Task: estimate the G0W0 with spin-orbit coupling result for Be2Lu2SiO7 (space group P-421m).
Answer: calculated bandgap energy 7.65 eV